Calculated properties

A neutral Ga monovacancy (V_Ga) (site 3 of 8) in triclinic ordered GaSe0.875S0.125 in P1 (supercell size: 32 atoms) was studied in PBE+D3(BJ), where its theoretical gap between filled and empty levels equals 0.000 eV.